Computed values

Within PBEsol, Si: silicon with 1 B and 1 Sn added, and 3 Si removed, in charge state −1, structure ae9743 is found to have a ΔE vs. initial structure of -0.74 eV.